Computed values

According to r2SCAN+rVV10, the reaction Hf(NMe2)4 → Hf(NMe2)3* + NMe2* (Hf(NMe2)4 = tetrakis(dimethylamido)hafnium) at a full inhibitor layer of diethyl sulfide (bound by Et2S → C2H5S* + C2H5*; 2.5 per nm²), less one molecule per cell, on bare (0001) face of ruthenium (1.57 nm² cell) (remark: not checked against measurements; the inhibitors move aside, over an unknown barrier) has an E(adsorbed products) − E(separated reactants) of -1.19 eV.

At the RPBE on rescaled r2SCAN geometries level, a free-standing 1.01 nm thick (0001) film of TaN (P-6m2) (7 atomic layers, both faces Ta-terminated, 300 K, current along [11-20]) (remark: not checked against measurements; functionals differ widely on its moments) shows a width-normalized ballistic conductance of 8.62 G₀/nm, a ballistic conductance per unit cross-sectional area of 0.656 ×10¹⁵ S/m², a ballistic conductance per unit area relative to bulk of 15.9 and a conductivity normalised by its bulk value at the same constant τ of 13.8.

According to r2SCAN+rVV10, wurtzite BN, 180° domain wall, (11$\bar{2}$0) wall plane (the armchair inversion boundary, at +2% biaxial strain across the polar axis) has a mean B bond length inside a domain of 1.583 Å, a B mean bond length (domain wall) of 1.576 Å and a mean bond length of B at the moving wall's transition state of 1.572 Å.

According to ωB97M(2)//PBE0-D3(BJ), the gas-phase reaction Ti(NCO)4 → Ti(NCO)3 + NCO (remark: not checked against measurements) has a BDE at 298 K of 404.6 kJ mol⁻¹.

At the ωB97M-V/SMD//B3LYP-D4 with 12 explicit outer waters level, the formation of the [MoO$_2$(H$_2$PO$_4$)$_2$(OH)(H$_2$O)]⁻ anion by H⁺ release from aqueous [MoO$_2$(H$_2$PO$_4$)$_2$(H$_2$O)$_2$] (ligand, in any protonation state: phosphate) (remark: this method missed its lab check; the method's mean absolute error on like measurements is 1.6 log units) shows an acidity constant pK_a at 25 °C of -0.2 and a standard Gibbs energy of reaction (Δ$_r$G°) at 25 °C of -1.1 kJ mol⁻¹.

At the hybrid DFT (HSE06) level, In_Se defect in a free-standing InSe monolayer (remark: such values missed their lab check) shows an acceptor ionization energy (0/-1) of 1.86 eV, an E$_c$ − ε(0/-1) of 0.41 eV and an ε(0/-1) vs. vacuum of -4.58 eV.

According to r2SCAN+rVV10, erbium-doped Hf$_{0.5}$Zr$_{0.5}$O$_2$ in the polar Pca2_1 phase, Er on 6.25% of cation sites with compensating V_O on 1.56% of O sites ((111) film at 0% biaxial strain, one quasi-random Hf15Zr15Er2O63 cell) (remark: not checked against measurements) has an a of 5.255 Å, a lattice parameter b of 5.057 Å and a c lattice parameter of 5.096 Å.

At the DFT (r2SCAN) level, an O vacancy in a stack of orthorhombic Hf0.5Zr0.5O2 between TiN(111) electrodes with 5.6 more O per nm² (6.2 Å from the electrode's outer plane at interface 2, in the orthorhombic Hf0.5Zr0.5O2, at a site bonded to 2 Hf + 1 Zr, 6.3×10¹³ per cm²) (remark: one site in one model) shows a Bader electrons gained by the electrode from the defect of 0.01 and a shortest distance d(Zr–Hf) across the vacancy site of 3.47 Å.

According to r2SCAN+rVV10, lone molybdenum atom on a free-standing one-layer h-BN membrane with a 21.8° pentagon/heptagon tilt grain boundary of the N-N bonded type (at its deepest site) has an out-of-plane position relative to the sheet centre plane of 2.09 Å, a Mo Bader charge of 1.04 e, a Hirshfeld spin moment of Mo of 3.61 μ_B, a total spin magnetic moment of 4 μ_B and a d$_{min}$(Mo–N) of 1.97 Å.

According to HSE06-D3(BJ)//r2SCAN+rVV10, NH$_2$- and H-passivated Si(100)-(2×1) with one of each on every dimer and the NH$_2$ groups lined up on a single side of the row (1.18 nm² cell) has a HOMO level of the slab relative to vacuum of -4.82 eV and a lowest unoccupied eigenvalue of the slab, aligned to the vacuum level of -2.85 eV.

According to HSE06 on r2SCAN geometries, substitutional Ti on the Si site at the Si-core 30° Shockley partial in the basal plane of hexagonal SiC (P6$_3$mc, #186) (4H polytype, Burgers vector 1/3⟨1-100⟩, line along ⟨11-20⟩, glide plane (0001), core structure: glide set, with its core atoms paired along the line, one defect per 12.3 Å of line) (remark: not checked against measurements) has a stable q (core site, E$_F$ − E$_V$ = E$_g$/2) of 0.00 e, a thermodynamically stable defect charge state in bulk, midgap Fermi level of 0.00 e, a charge transition level ε(+2/0) at the dislocation core, relative to the bulk VBM of 0.79 eV, a charge transition level ε(0/-1) at the dislocation core, relative to the bulk VBM of 2.55 eV and a bulk defect level (0/-1) above E$_v$ of 3.00 eV.

At the ωB97X-D3(BJ) level, gaseous TeCl(NMe2)⁺ (doublet, cation of: chloro(dimethylamido)tellurium) shows a zero-point vibrational energy (ZPVE) of 2.270 eV.

At the harmonic transition-state theory on rev-vdW-DF2 level, cleavage of iodine from surface-bound SiI$_3$N(CH$_3$)$_2$, with SiI$_2$N(CH$_3$)$_2$ and I both staying adsorbed, on tetragonal WSi$_2$(112) terminated by silicon (remark: this method missed its lab check on barriers) shows a decadic logarithm of the forward rate coefficient in s⁻¹ at 200 °C of 11.1, a decadic logarithm of the forward rate coefficient in s⁻¹ at 300 °C of 11.4, a decadic logarithm of the forward rate coefficient in s⁻¹ at 400 °C of 11.6, a log10 of the reverse rate constant in s⁻¹ at 300 °C, per site at unit coverages of -3.7 and a log10 of the reactive sticking coefficient at 300 °C of 0.0.

At the r2SCAN+rVV10 level, a single Ir adatom on 2 ML pseudomorphic Pt/Ir(111) (remark: not checked against measurements; functionals disagree on its spin; the added element's arrangement is assumed) shows a lowest hopping diffusion barrier of 0.184 eV.

According to DFT (r2SCAN), B at the coherent interface of Ir(111) with Ru(0001) (one solute atom per 0.77 nm², matched at 1:1 surface cells, rotated by 0°, Ru strained by 0.5% and 0.5%) (remark: not checked against measurements; an idealized interface, with no sites tried inside the Ru) has a segregation energy from interstitial solution in bulk iridium to the energetically most favourable site (negative if bound) of -0.23 eV.

According to scalar-relativistic CCSD(T), an isolated pair of neutral Na and Cu atoms (lowest electronic state found, head-on collision, by centre-of-mass energy) (remark: not checked against measurements; less sure, as one determinant describes the pair poorly) has a closest-approach distance at 30 eV of 1.100 Å.

At the hybrid DFT (HSE06) level, a Ru(0001)/a-SiO$_2$/Ru(0001) sandwich structure with 1.1 additional oxygen atoms per square nanometre (remark: one small model of the interface; run without spin) shows an electrons gained by the electrode per interface area (QTAIM/Bader) of -1.59 per nm².

According to r2SCAN-D4//ωB97X-D3(BJ), the gas-phase dissociative electron attachment e⁻ + SnH2F → SnHF⁻ + H (remark: not checked against measurements) has a thermochemical onset at 0 K of 0.37 eV.

According to HSE06 at r2SCAN's lattice, a fluorine–boron defect pair (F$_{\mathrm{O}}$–B$_{\mathrm{Si}}$) in α-quartz SiO$_2$ (P3$_2$21, #154) (charge 0, C1 symmetry, local vibrational mode: the 2nd highest of 5) (remark: its lab check passed, but had no case like this) has a harmonic vibrational wavenumber of 1361 1/cm.

At the PBE0-D3(BJ)/SMD//B3LYP-D4 level, F⁻-induced Ge–Si bond scission in the SiGe model cluster Ge(OH)$_3$-SiH$_3$ in water (3 further explicit waters, etchant at 1 mol/L, associative path) (remark: this method missed its lab check; the change with temperature is unreliable; ωB97M-V's barriers for Ge and SiGe are far above those from measured etch rates) shows a log10 k (Eyring, per bond, k in s⁻¹, 80 °C, 1 M etchant) of -9.3.

According to ωB97M-V//ωB97X-D3(BJ), gaseous P(OH) (name: hydroxophosphorus) has an energy of the relaxed cation relative to the cation at the neutral geometry of -0.23 eV and a change in anion energy upon geometry optimization from the neutral structure of -0.12 eV.

At the DFT (r2SCAN) level, a substitutional ruthenium impurity at the boron site in monoclinic Al$_7$BN$_8$ (Cm, #8) (an ordered alloy) (remark: the spin is unsure) shows a local magnetic moment on the Ru atom in charge state +3, within its PAW sphere of 1.09 μ_B, a local magnetic moment on the Ru atom in charge state +2, within its PAW sphere of 0.64 μ_B, a local magnetic moment on the Ru atom in charge state 0, within its PAW sphere of 0.70 μ_B, a local magnetic moment on the Ru atom in charge state -1, within its PAW sphere of 1.50 μ_B and a local magnetic moment on the Ru atom in charge state -2, within its PAW sphere of 2.28 μ_B.

At the CCSD(T)//PBE0-D3(BJ) level, the gas-phase reaction HfCl3(SH) → HfCl3 + SH (remark: not checked against measurements) shows a BDE at 298 K of 386.1 kJ mol⁻¹.

According to DFT (r2SCAN), an In atom (bonded to 5 O; 3.83 Å from the defect) at interstitial H (charge -1; as a hydroxyl; nearest metals Ga at 2.4 Å, In at 2.5 Å, Zn at 2.5 Å, In at 2.8 Å and In at 2.8 Å) in a-InGaZnO$_4$ model prepared by cooling at 270 K/ps (remark: not checked against measurements; a learned potential made the glass; metals trap two of the electrons, and in HSE06 such forms are almost never as stable as charge +1; includes a lasting rearrangement of the glass; without the cell's charged background, about 0.2 eV higher per unit of positive charge; with the core hole its sign may differ) has an initial-state In 1s core-level shift (CLS) from the mean In binding energy in the defect-free film of 0.51 eV and a ΔE$_B$(In 1s, initial state) with respect to the same site in the defect-free cell of 0.01 eV.

According to r2SCAN+rVV10, the NbN/GaN/NbN stack in short circuit ((0001)-oriented wurtzite film, N-terminated (111) electrodes) (8 cation planes thick, rock-salt NbN strained to fit the film, abrupt single-domain model, planes counted from the interface that the polarization points away from) (remark: not checked against measurements) has a cation–anion polar displacement along the film normal in cation plane 1 of 0.64 Å, a cation–anion polar displacement along the film normal in cation plane 2 of 0.63 Å, a cation–anion polar displacement along the film normal in cation plane 3 of 0.63 Å, a cation–anion polar displacement along the film normal in cation plane 4 of 0.63 Å, a cation–anion polar displacement along the film normal in cation plane 5 of 0.63 Å and a cation–anion polar displacement along the film normal in cation plane 6 of 0.63 Å.

At the HSE06 at r2SCAN's lattice level, a tungsten–nitrogen defect pair (W$_{\mathrm{Hf}}$–N$_{\mathrm{O}}$) in monoclinic ordered Hf$_{0.5}$Zr$_{0.5}$O$_2$ (Pc, #7) (polar orthorhombic phase, Hf and Zr in alternate (001) planes, charge +1, at a 3-fold site of O, C1 symmetry, local vibrational mode: the only one, mainly a stretch of W-N) (remark: its lab check passed, but had no case like this) shows a harmonic vibrational wavenumber of 1021 1/cm.

According to DFT (r2SCAN), P substituting for Ru at the metastable form of the coincidence interface of RuAl(110) with O-terminated α-quartz SiO2(0001) (substituting for Ru 1.0 Å from the interface plane, one solute atom per 1.26 nm², matched at 10:6 surface cells, rotated by 0°, SiO2 strained by 1.1% and -1%) (remark: not checked against measurements; an idealized interface, with no sites tried inside the SiO2; the partner has distorted; the clean interface may be only metastable; the host has moments that may be an artifact; the interface was relaxed in a higher electronic state; the solute relaxes over 1 Å off that site) has an energy change on moving the solute from a substitutional site in bulk RuAl to the segregation site of -3.68 eV.

At the rev-vdW-DF2 level, the reaction SiF3N(CH3)2* → N(CH3)2* + SiF3* on Si-terminated NbSi2(10-12) (remark: not checked against measurements) shows a reaction energy with each species adsorbed separately of -0.73 eV.

At the DFT (LDA) level, an SnS-type monolayer of GeSe (at +1% biaxial strain, relaxed from a polar start) (remark: not checked against measurements) shows an armchair 2D stress σ$_{ac}$ (positive = tensile) of 0.58 N/m and a zigzag-direction 2D stress (positive in tension) of 0.84 N/m.

According to LDA + Kubo-Greenwood on PBEsol geometries, chemical (antisite) disorder in orthorhombic HfSi$_2$ (Cmcm, #63) (long-range order parameter 0.76, where 1 is ordered and 0 random, atoms at rest, averaged over directions) (remark: not checked against measurements; the lattice partly rebuilt itself on relaxing) has a ρ$_0$ of 169 μΩ cm.

According to DFT (r2SCAN), an O atom (bonded to 1 In, 1 Ga and 2 Zn; 2.79 Å from the defect) at interstitial H (charge -1; as H on metal; nearest metals Zn at 1.5 Å, Zn at 1.9 Å, Zn at 2.3 Å, In at 2.7 Å and Zn at 3.3 Å) in a-In–Ga–Zn–O with cation ratio In:Ga:Zn = 2:1:2 (remark: such values missed their lab check; a learned potential made the glass; usually not the lowest form at this charge; includes a lasting rearrangement of the glass) has a ¹⁷O quadrupole coupling constant (C_Q) of -2.86 MHz and an EFG asymmetry parameter η of 0.65.

According to rev-vdW-DF2, the surface reaction SiHOC(CH$_3$)(CHC(CH$_3$)(O))_ads → acac_ads + SiH_ads on Mo(110) (acac: acetylacetonate) (remark: not checked against measurements) has a reaction energy with each species adsorbed separately of -0.79 eV.